## Cd2Zn5S6Se [R3m], neutral Cd-on-Zn antisite (site 1 of 5), 42-atom cell, from the pure elements
PBEsol results
ΔE_f: 0.36 eV

## Rh3Nb2Ta [P4/mmm, #123]
r2SCAN+rVV10 results
density of electronic states g(E) within roughly 0.4 eV on either side of the Fermi level: 0.764 states/eV per atom

## Mg2ZnCd3Se4Te2 [Cm]
LDA results
electron effective mass m*: 0.11 m0

## In3ScY2Se6 [C2/m, #12]
r2SCAN+rVV10 results
remark: doubtful
electron effective mass m*: 1.44 m0